Relaxed structures from a DFT study of B on Si's site next to interstitial C in SiC (P63mc)

They can include metastable forms and reference structures, such as a clean host or a free molecule. Learned potentials proposed many of the starting structures, and made any amorphous part.

A periodic cell (BC201Si199, net moment 1 μB), relaxed in DD-r2SCAN (15.1% exact exchange):
401
Lattice="15.3472 0 0 -7.6736 13.291 0 0 0 20.0951" pbc="T T T"
Si 1.526 2.649 0
Si 10.736 2.65 -0.001
Si 13.802 2.647 0.004
Si 7.668 2.655 -0.002
Si 9.197 5.315 -0.001
Si 12.265 5.31 0
Si 7.655 7.978 0.01
Si 10.728 7.972 0.004
Si -3.083 10.63 0
Si 9.199 10.628 0.018
Si -4.609 13.289 0.003
Si 4.597 13.274 0.01
Si 7.664 13.286 0.018
Si 6.095 10.608 0.084
C 4.462 7.955 1.792
C 2.981 10.52 1.792
C 0.02 0.021 1.899
C 3.078 0.005 1.887
C 6.142 0 1.881
C 10.739 2.648 1.883
C 13.804 2.645 1.888
C 1.534 2.656 1.884
C 4.606 2.662 1.881
C 7.672 2.658 1.882
C -0.021 5.298 1.881
C 3.045 5.29 1.873
C 6.115 5.348 1.877
C 9.197 5.319 1.883
C 12.264 5.309 1.884
C 1.475 7.94 1.864
C -1.561 7.966 1.881
C 7.653 7.998 1.894
C 10.727 7.974 1.888
C -6.111 10.641 1.899
C -3.072 10.633 1.884
C -0.035 10.625 1.873
C 1.55 13.255 1.877
C 4.614 13.262 1.894
B 4.105 9.459 2.103
C 6.196 10.666 2.057
Si 0.007 1.782 2.52
Si 3.073 1.777 2.513
Si 6.139 1.773 2.509
Si 9.211 1.753 2.507
Si 12.27 1.755 2.516
Si -1.55 4.418 2.513
Si 1.521 4.419 2.51
Si 4.595 4.436 2.505
Si 7.658 4.442 2.507
Si 10.731 4.424 2.512
Si -3.088 7.082 2.513
Si -0.037 7.068 2.506
Si 3.001 7.053 2.481
Si 6.084 7.149 2.494
Si 9.189 7.09 2.516
Si -4.593 9.748 2.52
Si -1.551 9.74 2.51
Si 1.47 9.706 2.481
Si 3.094 12.328 2.494
Si -6.124 12.414 2.525
Si -3.064 12.406 2.513
Si 0 12.395 2.505
Si 7.731 9.759 2.564
Si 6.177 12.449 2.564
C 5.132 10.052 2.951
C 0.015 1.792 4.411
C 3.078 1.782 4.404
C 6.144 1.776 4.399
C 9.213 1.769 4.397
C 12.283 1.774 4.405
C -1.535 4.432 4.403
C 1.541 4.444 4.4
C 4.608 4.44 4.396
C 7.673 4.437 4.397
C 10.742 4.43 4.402
C -3.068 7.088 4.403
C 0.002 7.09 4.397
C 3.085 7.111 4.377
C 6.146 7.107 4.385
C 9.212 7.093 4.405
C -1.52 9.746 4.4
C 1.562 9.749 4.377
C -4.58 9.75 4.411
C 4.769 9.842 4.412
C 7.728 9.763 4.444
C -6.119 12.417 4.416
C -3.057 12.409 4.404
C 0.01 12.404 4.396
C 3.089 12.403 4.385
C 6.179 12.444 4.444
Si 0.031 0.03 5.046
Si 3.087 0.01 5.029
Si 6.151 0.003 5.02
Si 12.293 0.005 5.03
Si -1.529 2.663 5.027
Si 1.548 2.674 5.027
Si 4.613 2.668 5.02
Si 7.679 2.662 5.017
Si 10.746 2.658 5.022
Si -3.069 5.317 5.023
Si 0.002 5.32 5.022
Si 3.079 5.335 5.014
Si 6.141 5.331 5.011
Si 9.209 5.32 5.022
Si -4.597 7.977 5.027
Si -1.531 7.975 5.022
Si 1.544 7.98 5.009
Si 4.638 8.008 4.995
Si 7.686 7.986 5.03
Si -6.098 10.646 5.046
Si -3.049 10.637 5.027
Si 0.021 10.633 5.014
Si 3.116 10.646 4.995
Si 1.548 13.287 5.011
Si 6.237 10.69 5.11
C 0.023 0.016 6.928
C 3.085 0.009 6.914
C 6.151 0.005 6.905
C 9.222 0.001 6.899
C 12.288 0.005 6.913
C -1.527 2.663 6.911
C 1.547 2.67 6.911
C 4.614 2.667 6.905
C 7.682 2.663 6.903
C 10.749 2.661 6.907
C -3.065 5.319 6.908
C 0.005 5.321 6.906
C 3.079 5.33 6.9
C 6.146 5.328 6.899
C 9.213 5.321 6.907
C -4.597 7.979 6.911
C -1.528 7.977 6.906
C 1.544 7.98 6.896
C 4.617 7.999 6.889
C 7.683 7.981 6.913
C -6.114 10.645 6.928
C -3.053 10.638 6.911
C 0.016 10.635 6.9
C 3.097 10.633 6.889
C 6.183 10.658 6.964
Si 1.554 0.9 7.547
Si 4.618 0.895 7.536
Si 7.686 0.889 7.53
Si 10.752 0.89 7.536
Si 13.824 0.893 7.543
Si 9.215 3.548 7.534
Si 12.283 3.547 7.537
Si 0.008 3.55 7.537
Si 3.081 3.557 7.533
Si 6.147 3.554 7.53
Si -1.53 6.206 7.534
Si 1.541 6.21 7.529
Si 4.613 6.219 7.523
Si 7.681 6.209 7.536
Si 10.748 6.206 7.537
Si -3.061 8.865 7.537
Si 0.009 8.863 7.529
Si 3.08 8.867 7.526
Si 6.155 8.872 7.544
Si 9.22 8.868 7.543
Si -4.583 11.529 7.547
Si -1.519 11.523 7.533
Si 1.553 11.519 7.523
Si 4.622 11.527 7.544
Si 7.709 11.54 7.571
C 1.546 0.894 9.435
C 4.613 0.892 9.426
C 7.682 0.889 9.421
C 10.749 0.889 9.426
C 13.82 0.889 9.433
C 0.005 3.547 9.427
C 9.214 3.548 9.425
C 12.282 3.547 9.427
C 3.076 3.551 9.424
C 6.145 3.55 9.421
C -1.531 6.205 9.424
C 1.539 6.206 9.42
C 4.61 6.211 9.417
C 7.679 6.207 9.426
C 10.747 6.206 9.427
C -3.065 8.864 9.427
C 0.005 8.863 9.42
C 3.076 8.865 9.419
C 6.146 8.865 9.432
C 9.214 8.866 9.433
C -4.592 11.525 9.435
C -1.525 11.522 9.424
C 1.545 11.52 9.417
C 4.611 11.523 9.432
C 7.691 11.529 9.45
Si 6.147 0.003 10.045
Si 9.215 0.001 10.043
Si -1.53 2.661 10.05
Si 1.542 2.665 10.05
Si 4.611 2.664 10.045
Si 7.678 2.661 10.043
Si 10.747 2.661 10.047
Si -3.066 5.319 10.047
Si 0.004 5.319 10.044
Si 3.075 5.323 10.041
Si 6.143 5.322 10.043
Si 9.212 5.319 10.047
Si -4.599 7.978 10.05
Si -1.53 7.977 10.044
Si 1.54 7.978 10.041
Si 4.609 7.98 10.045
Si -3.06 10.636 10.05
Si 0.008 10.635 10.041
Si 3.076 10.635 10.045
Si 0.01 0.009 10.059
Si 3.079 0.006 10.053
Si 12.283 0.004 10.051
Si 7.679 7.978 10.051
Si -6.126 10.638 10.059
Si 6.148 10.639 10.053
C 0.003 0.003 11.941
C 3.072 0.002 11.936
C 6.141 0.001 11.929
C 9.21 0 11.927
C 12.28 0.001 11.934
C -1.533 2.659 11.934
C 1.536 2.66 11.933
C 4.606 2.66 11.929
C 7.674 2.659 11.927
C 10.744 2.659 11.931
C -3.069 5.317 11.931
C 0 5.317 11.928
C 3.07 5.318 11.926
C 6.139 5.318 11.927
C 9.209 5.318 11.931
C -4.603 7.976 11.934
C -1.535 7.975 11.928
C 1.535 7.975 11.926
C 4.605 7.976 11.929
C 7.675 7.977 11.934
C -6.135 10.634 11.941
C -3.067 10.633 11.933
C 0.002 10.633 11.926
C 3.071 10.633 11.929
C 6.142 10.635 11.936
Si 0.001 1.774 12.566
Si 3.071 1.774 12.561
Si 6.14 1.773 12.557
Si 9.208 1.773 12.556
Si 12.278 1.772 12.562
Si -1.535 4.43 12.559
Si 1.534 4.432 12.557
Si 4.604 4.432 12.556
Si 7.674 4.431 12.556
Si 10.743 4.43 12.56
Si -3.07 7.088 12.559
Si -0.002 7.088 12.554
Si 3.069 7.089 12.555
Si 6.139 7.09 12.558
Si 9.208 7.089 12.562
Si -4.603 9.747 12.566
Si -1.534 9.746 12.557
Si 1.535 9.747 12.555
Si 4.605 9.748 12.56
Si 7.675 9.748 12.566
Si -6.137 12.406 12.568
Si -3.067 12.406 12.561
Si 0.001 12.405 12.556
Si 3.07 12.405 12.558
Si 6.14 12.406 12.566
C 6.136 1.771 14.447
C 9.205 1.771 14.446
C -1.541 4.426 14.45
C 1.529 4.427 14.446
C 4.601 4.429 14.445
C 7.671 4.428 14.446
C -3.076 7.086 14.45
C -0.009 7.084 14.442
C 3.064 7.086 14.444
C 6.136 7.087 14.447
C -1.541 9.744 14.446
C 1.53 9.744 14.444
C 4.601 9.745 14.45
C -0.003 12.403 14.445
C 3.066 12.404 14.447
C -0.004 1.768 14.457
C 3.066 1.771 14.451
C 12.274 1.768 14.453
C 10.738 4.428 14.45
C 9.203 7.088 14.453
C -4.61 9.746 14.457
C 7.669 9.746 14.457
C -6.142 12.403 14.458
C -3.072 12.404 14.451
C 6.135 12.402 14.457
Si 6.136 -0.001 15.069
Si 9.204 0 15.065
Si 1.53 2.655 15.072
Si 4.601 2.657 15.069
Si 7.67 2.657 15.068
Si 10.738 2.655 15.071
Si 13.807 2.654 15.074
Si -0.007 5.312 15.067
Si 3.063 5.312 15.063
Si 6.136 5.313 15.065
Si 9.203 5.314 15.071
Si 12.272 5.313 15.071
Si -1.542 7.971 15.067
Si 1.525 7.969 15.058
Si 4.6 7.971 15.065
Si 7.667 7.973 15.076
Si 10.736 7.973 15.074
Si -3.075 10.631 15.072
Si -0.007 10.63 15.063
Si 3.064 10.632 15.065
Si 6.133 10.63 15.078
Si 9.201 10.632 15.082
Si -4.607 13.29 15.074
Si 4.599 13.286 15.076
Si 7.669 13.285 15.082
C 9.201 0 16.947
C 3.057 5.307 16.943
C 6.135 5.311 16.947
C 1.515 7.963 16.937
C 4.595 7.967 16.948
C -0.015 10.627 16.943
C 3.058 10.629 16.948
C 13.804 2.65 16.958
C 1.526 2.65 16.955
C 4.599 2.655 16.952
C 7.668 2.655 16.953
C 10.736 2.653 16.956
C -0.012 5.308 16.951
C 9.199 5.314 16.956
C 12.268 5.311 16.955
C -1.549 7.969 16.951
C 7.661 7.974 16.962
C 10.731 7.972 16.958
C -3.081 10.63 16.955
C 6.127 10.626 16.966
C 9.193 10.632 16.97
C -4.611 13.288 16.958
C -1.541 13.289 16.952
C 4.597 13.281 16.962
C 7.665 13.279 16.97
Si 1.527 0.879 17.589
Si 4.598 0.883 17.583
Si 7.668 0.883 17.581
Si 10.736 0.879 17.585
Si 13.804 0.878 17.592
Si -0.009 3.536 17.583
Si 3.061 3.536 17.579
Si 6.133 3.541 17.581
Si 9.202 3.541 17.584
Si 12.27 3.538 17.585
Si -1.546 6.197 17.581
Si 1.522 6.192 17.572
Si 4.593 6.187 17.563
Si 7.664 6.201 17.585
Si 10.734 6.199 17.585
Si 3.046 8.848 17.552
Si -3.082 8.857 17.583
Si -0.016 8.855 17.572
Si 6.124 8.858 17.595
Si 9.197 8.858 17.592
Si -4.615 11.516 17.589
Si -1.546 11.516 17.579
Si 1.516 11.518 17.563
Si 4.594 11.507 17.595
Si 7.653 11.508 17.614
C 4.587 6.173 19.442
C 3.027 8.837 19.422
C 1.501 11.519 19.442
C 1.525 0.875 19.478
C 4.599 0.883 19.473
C 7.669 0.883 19.472
C 10.738 0.876 19.477
C 13.803 0.873 19.482
C -0.011 3.532 19.473
C 3.059 3.531 19.467
C 6.134 3.542 19.472
C 9.202 3.541 19.474
C 12.269 3.537 19.475
C -1.548 6.195 19.471
C 1.517 6.186 19.462
C 7.662 6.204 19.477
C 10.732 6.2 19.475
C 6.104 8.848 19.495
C -3.086 8.858 19.473
C -0.024 8.854 19.462
C 9.192 8.859 19.482
C -4.619 11.517 19.478
C -1.552 11.517 19.467
C 4.576 11.496 19.495
C 7.639 11.499 19.526
Si 4.548 7.939 20.033
Si 3.01 10.602 20.033
Si 4.599 2.655 20.092
Si -0.016 5.303 20.091
Si 3.053 5.3 20.082
Si 6.125 5.316 20.089
Si -1.555 7.968 20.091
Si 1.502 7.956 20.074
Si -0.023 10.627 20.082
Si -1.54 13.289 20.092
Si 1.527 13.28 20.089

A periodic cell (BC201Si199, charge -1), relaxed in DD-r2SCAN (15.1% exact exchange):
401
Lattice="15.3472 0 0 -7.6736 13.291 0 0 0 20.0951" pbc="T T T"
Si 9.207 0.002 0.002
Si 12.277 0.001 -0.001
Si -1.536 2.659 -0.002
Si 7.671 2.659 0.003
Si 10.74 2.66 0.004
Si -0.001 5.316 -0.001
Si 6.137 5.317 0
Si 9.205 5.319 0.006
Si 12.275 5.318 0.004
Si -4.606 7.976 0.003
Si -1.537 7.975 0.003
Si 1.535 7.975 0
Si 4.603 7.975 -0.001
Si 7.672 7.976 0
Si 0 10.633 0.001
Si 3.069 10.633 0
C 9.211 0 1.886
C 12.28 -0.001 1.882
C -1.533 2.657 1.881
C 1.54 2.656 1.876
C 4.61 2.657 1.878
C 7.678 2.657 1.888
C 10.745 2.659 1.887
C -3.069 5.315 1.887
C 0.002 5.315 1.882
C 3.073 5.314 1.88
C 6.142 5.315 1.885
C 9.21 5.315 1.89
C -4.601 7.972 1.888
C -1.534 7.972 1.886
C 1.538 7.973 1.883
C 4.607 7.973 1.883
C 7.676 7.973 1.885
C -6.135 10.629 1.878
C -3.065 10.629 1.881
C 0.004 10.631 1.885
C 3.072 10.631 1.883
C 6.143 10.631 1.88
C -7.669 13.288 1.876
C -4.598 13.287 1.873
C -1.53 13.289 1.881
Si 0.004 1.77 2.505
Si 3.077 1.768 2.502
Si 6.144 1.77 2.512
Si 9.215 1.772 2.521
Si 12.28 1.771 2.512
Si -1.533 4.429 2.512
Si 1.539 4.427 2.507
Si 4.607 4.427 2.511
Si 7.676 4.429 2.517
Si 10.747 4.428 2.521
Si -3.066 7.083 2.521
Si 0.004 7.087 2.512
Si 3.073 7.086 2.512
Si 6.142 7.087 2.514
Si 9.211 7.087 2.517
Si -4.6 9.744 2.512
Si -1.53 9.743 2.514
Si 1.539 9.744 2.515
Si 4.608 9.745 2.512
Si 7.678 9.745 2.511
Si -6.131 12.401 2.502
Si -3.063 12.401 2.507
Si 0.005 12.403 2.514
Si 3.073 12.403 2.511
Si 6.144 12.403 2.507
C 0.009 1.767 4.389
C 3.086 1.762 4.385
C 6.151 1.767 4.401
C 9.222 1.772 4.414
C 12.283 1.77 4.399
C -1.53 4.427 4.399
C 1.543 4.425 4.393
C 4.611 4.425 4.4
C 7.68 4.427 4.407
C 10.749 4.427 4.413
C -3.063 7.077 4.414
C 0.007 7.086 4.398
C 3.076 7.083 4.402
C 6.145 7.085 4.403
C 9.214 7.085 4.407
C -4.594 9.739 4.401
C -1.525 9.739 4.404
C 1.544 9.742 4.405
C 4.612 9.744 4.402
C 7.682 9.743 4.4
C -6.122 12.396 4.385
C -3.054 12.396 4.394
C 0.012 12.401 4.404
C 3.075 12.4 4.398
C 6.148 12.401 4.393
Si 1.552 2.646 5.004
Si -1.528 2.655 5.016
Si 4.614 2.651 5.021
Si 7.684 2.655 5.03
Si 10.76 2.659 5.046
Si -3.061 5.301 5.046
Si 0.007 5.313 5.015
Si 3.075 5.309 5.023
Si 6.144 5.313 5.026
Si 9.214 5.313 5.033
Si -4.596 7.968 5.03
Si -1.526 7.966 5.029
Si 1.542 7.968 5.026
Si 4.61 7.971 5.025
Si 7.679 7.972 5.026
Si -6.128 10.628 5.021
Si -3.058 10.626 5.023
Si 0.01 10.627 5.026
Si 3.079 10.63 5.026
Si 6.148 10.632 5.023
Si -7.654 13.282 5.004
Si -4.587 13.281 5.011
Si -1.523 13.285 5.023
Si 1.547 13.288 5.029
Si 4.61 13.287 5.015
C -1.517 2.648 6.888
C 1.565 2.638 6.87
C 4.62 2.649 6.901
C 7.688 2.655 6.912
C 10.771 2.663 6.94
C 0.008 5.31 6.889
C 3.076 5.307 6.905
C 6.144 5.313 6.909
C 9.215 5.313 6.916
C 12.288 5.29 6.94
C -4.594 7.964 6.912
C -1.525 7.962 6.912
C 1.543 7.965 6.911
C 4.611 7.971 6.907
C 7.679 7.972 6.909
C -6.123 10.624 6.901
C -3.054 10.621 6.905
C 0.013 10.625 6.91
C 3.082 10.631 6.911
C 6.151 10.632 6.905
C -7.641 13.276 6.87
C -4.577 13.275 6.887
C -1.517 13.283 6.905
C 1.551 13.289 6.912
C 4.613 13.288 6.889
Si 1.564 0.869 7.513
Si 4.621 0.877 7.531
Si 7.688 0.882 7.539
Si 10.762 0.888 7.547
Si 13.846 0.872 7.482
Si 0.029 3.523 7.482
Si 3.082 3.529 7.538
Si 6.148 3.539 7.538
Si -1.527 6.185 7.547
Si 1.536 6.184 7.535
Si 4.606 6.197 7.538
Si 7.677 6.201 7.54
Si -3.059 8.85 7.539
Si 0.008 8.851 7.539
Si 3.076 8.857 7.538
Si 6.144 8.862 7.538
Si 9.217 8.856 7.538
Si -4.588 11.509 7.531
Si -1.522 11.511 7.537
Si 1.548 11.517 7.539
Si 4.621 11.527 7.535
Si 7.693 11.516 7.538
Si 9.222 3.542 7.55
Si 12.33 3.514 7.619
Si 10.752 6.192 7.55
C 13.924 0.892 9.318
C 0.05 3.445 9.318
C 1.603 0.847 9.387
C 4.63 0.877 9.42
C 7.687 0.885 9.429
C 10.755 0.905 9.436
C 3.089 3.522 9.421
C 6.145 3.543 9.426
C 9.201 3.551 9.438
C -1.545 6.183 9.436
C 1.511 6.158 9.426
C 4.596 6.2 9.426
C 7.666 6.207 9.43
C 10.734 6.205 9.438
C -3.062 8.849 9.429
C 0.003 8.85 9.428
C 3.069 8.861 9.427
C 6.136 8.869 9.426
C 9.212 8.856 9.426
C -4.583 11.501 9.42
C -1.521 11.511 9.426
C 1.545 11.521 9.428
C 7.702 11.513 9.421
C 4.63 11.562 9.426
C 12.296 3.533 9.564
C -0.74 2.199 9.921
Si 0.041 0.043 10.035
Si 12.335 0.074 10.037
Si 1.518 2.601 10.035
Si 4.608 2.652 10.041
Si -0.035 5.23 10.037
Si 3.062 5.288 10.041
Si 6.131 5.316 10.046
Si 1.53 7.951 10.044
Si 4.604 7.975 10.045
Si 7.671 7.982 10.046
Si -6.132 10.633 10.041
Si -3.058 10.623 10.046
Si 0.011 10.627 10.047
Si 3.088 10.649 10.044
Si 6.16 10.654 10.041
Si -4.576 13.275 10.033
Si -1.52 13.287 10.046
Si 9.224 0.005 10.051
Si 7.671 2.659 10.052
Si 10.722 2.669 10.088
Si 9.198 5.323 10.056
Si 12.258 5.329 10.088
Si -4.606 7.977 10.052
Si -1.532 7.959 10.052
B 13.43 2.879 10.506
C 3.065 0.003 11.922
C 6.136 0 11.932
C 9.201 0.005 11.937
C 12.276 0.038 11.935
C 15.328 0.001 11.914
C 1.524 2.675 11.913
C 4.591 2.657 11.929
C 7.649 2.662 11.937
C -0.034 5.299 11.935
C 3.056 5.317 11.928
C 6.125 5.32 11.932
C 9.188 5.328 11.941
C -1.542 7.978 11.937
C 1.528 7.97 11.928
C 4.597 7.979 11.93
C 7.663 7.985 11.932
C 10.728 7.995 11.937
C -6.144 10.645 11.929
C -3.071 10.636 11.932
C 0 10.633 11.931
C 3.07 10.641 11.928
C 6.132 10.645 11.928
C 10.683 2.669 11.966
C 12.239 5.364 11.966
C 13.626 2.766 12.057
Si -0.085 1.821 12.388
Si 3.043 1.779 12.548
Si -6.158 12.425 12.548
Si 6.119 1.774 12.559
Si 9.172 1.776 12.575
Si 12.197 1.795 12.63
Si 1.516 4.427 12.551
Si 4.588 4.429 12.555
Si 7.656 4.435 12.563
Si 10.717 4.445 12.58
Si -1.595 4.489 12.63
Si -3.091 7.118 12.575
Si -0.01 7.081 12.553
Si 3.063 7.086 12.554
Si 6.13 7.094 12.557
Si 9.195 7.102 12.563
Si -1.537 9.75 12.559
Si 1.534 9.747 12.554
Si -4.615 9.763 12.559
Si 4.603 9.754 12.554
Si 7.667 9.762 12.555
Si -3.078 12.41 12.556
Si -0.004 12.405 12.559
Si 3.071 12.417 12.553
Si 6.132 12.423 12.551
C -0.033 1.791 14.391
C 3.052 1.777 14.441
C 1.52 4.439 14.447
C 4.593 4.433 14.448
C -0.008 7.095 14.449
C 3.063 7.091 14.447
C 6.131 7.093 14.45
C 1.53 9.749 14.447
C 4.598 9.751 14.447
C 7.665 9.755 14.448
C -6.152 12.418 14.441
C -3.078 12.41 14.448
C 3.06 12.409 14.449
C 6.124 12.414 14.447
C 6.124 1.775 14.451
C 9.186 1.775 14.464
C 12.24 1.77 14.5
C 7.662 4.435 14.455
C 10.729 4.438 14.47
C -1.552 4.465 14.5
C -3.083 7.107 14.464
C 9.199 7.097 14.455
C -4.614 9.759 14.451
C -1.54 9.753 14.451
C -0.008 12.407 14.451
Si -0.017 0.032 15.04
Si 1.499 2.657 15.04
Si 3.056 0.008 15.061
Si 6.129 0.003 15.069
Si 9.199 0.002 15.073
Si 12.265 0 15.084
Si 4.585 2.66 15.064
Si 7.656 2.662 15.076
Si 10.718 2.664 15.094
Si 13.801 2.665 15.062
Si -0.006 5.328 15.084
Si 3.056 5.317 15.065
Si 6.126 5.32 15.07
Si 9.195 5.324 15.078
Si 12.26 5.335 15.094
Si -1.541 7.982 15.073
Si 1.529 7.978 15.067
Si 4.596 7.979 15.067
Si 7.664 7.983 15.07
Si 10.731 7.989 15.076
Si -3.077 10.64 15.069
Si -0.005 10.636 15.069
Si 3.064 10.637 15.067
Si 6.131 10.644 15.065
Si 9.197 10.648 15.064
C 3.063 0.004 16.949
C 15.338 0.01 16.94
C 1.522 2.661 16.94
C 6.134 0.002 16.954
C 9.202 0.002 16.959
C 12.27 -0.001 16.966
C 4.595 2.661 16.951
C 7.663 2.663 16.961
C 10.728 2.665 16.973
C 13.802 2.664 16.956
C -0.003 5.324 16.966
C 3.062 5.32 16.953
C 6.131 5.32 16.956
C 9.198 5.323 16.963
C 12.264 5.326 16.973
C -1.539 7.979 16.959
C 1.53 7.978 16.954
C 4.598 7.978 16.954
C 7.666 7.98 16.956
C 10.734 7.982 16.961
C -3.074 10.636 16.954
C -0.004 10.635 16.955
C 3.064 10.636 16.954
C 6.132 10.637 16.953
C 9.201 10.64 16.951
Si 1.525 0.891 17.571
Si 4.597 0.889 17.578
Si 7.668 0.889 17.584
Si 10.736 0.889 17.59
Si 13.807 0.892 17.58
Si -0.007 3.546 17.58
Si 3.057 3.545 17.573
Si 6.129 3.547 17.583
Si 12.27 3.549 17.588
Si 9.197 3.55 17.593
Si -1.54 6.207 17.59
Si 1.531 6.206 17.586
Si 4.597 6.205 17.581
Si 7.665 6.208 17.586
Si 10.732 6.21 17.593
Si -3.075 8.865 17.584
Si -0.004 8.863 17.584
Si 3.065 8.864 17.581
Si 6.133 8.866 17.581
Si 9.201 8.868 17.583
Si -4.61 11.524 17.578
Si -1.539 11.521 17.582
Si 1.531 11.521 17.584
Si 4.599 11.52 17.586
Si 7.667 11.529 17.573
C 1.533 0.887 19.465
C 4.604 0.887 19.469
C 7.672 0.888 19.475
C 10.74 0.888 19.479
C 13.811 0.887 19.472
C -0.002 3.545 19.472
C 3.067 3.545 19.467
C 6.136 3.546 19.474
C 9.203 3.548 19.481
C 12.274 3.546 19.478
C -1.537 6.204 19.479
C 1.534 6.205 19.476
C 4.602 6.204 19.473
C 7.67 6.205 19.477
C 10.738 6.205 19.481
C -3.071 8.861 19.475
C -0.001 8.861 19.476
C 3.068 8.862 19.473
C 6.137 8.862 19.472
C 9.206 8.862 19.474
C -4.605 11.519 19.469
C -1.535 11.519 19.473
C 1.534 11.52 19.476
C 4.602 11.518 19.476
C 7.672 11.521 19.467
Si 0 0.001 20.088
Si 3.069 0 20.086
Si 6.138 0.001 20.093
Si 1.533 2.658 20.088
Si 4.602 2.659 20.09
Si 3.069 5.316 20.092
Si -6.14 10.634 20.09
Si -3.07 10.633 20.093
Si 6.139 10.634 20.092
